First-principles data

SrPbZr2O6 (No. 25) (-1.6% biaxial strain in the (010) plane) was studied in HSE06 hybrid DFT, where its calculated minimum vertical band gap equals 4.859 eV.
In the lab, ZnS (β, F-43m) shows a band gap of 3.54 eV (300 K). Within PBE0, ZnS (No. 194) is found to have a calculated minimum vertical band gap of 3.813 eV.
A two-dimensional (2D) nanosheet of ordered BiBr0.5I0.5Cl2 (+1% biaxial strain in its plane) was studied in DFT (PBEsol), where its calculated minimum vertical band gap equals 3.081 eV.
ordered Na1.5Li0.5ZnS2 (No. 44) (+1.6% uniaxial strain along [100]) was studied in DFT (PBEsol), where its calculated minimum vertical band gap equals 1.548 eV.
Experiment gives GeBi2Te4 (R-3m) an optical gap of 0.23 eV (298 K). GeBi2Te4 (I-4m2) was studied in HSE06 hybrid DFT (remark: doubtful: the step to a band edge, which was taken from another method's bands, may not hold here), where its calculated minimum vertical band gap equals 0.366 eV.
ordered Sn0.75Ge0.25O2 (No. 12) (-4.5% uniaxial strain along [100]) was studied in HSE06@PBE, where its calculated minimum vertical band gap equals 2.376 eV.
As measured, unstrained SiC (3C, F-43m) has a smallest direct gap of 5.8 eV (X5v-X1c critical point transition, assigned with band calculation, reflectivity). 6H-SiC (+1.5% biaxial strain in the (0001) plane, other dimensions held) was studied in DFT (PBE), where its calculated minimum vertical band gap equals 3.126 eV.
Experiment gives unstrained RbBr (rock salt, Fm-3m) a band gap of 7.2 eV (mostly low-temperature values). NaCl-type RbBr (-2% uniaxial strain along [001]) was studied in DFT (PBEsol), where its calculated minimum vertical band gap equals 4.208 eV.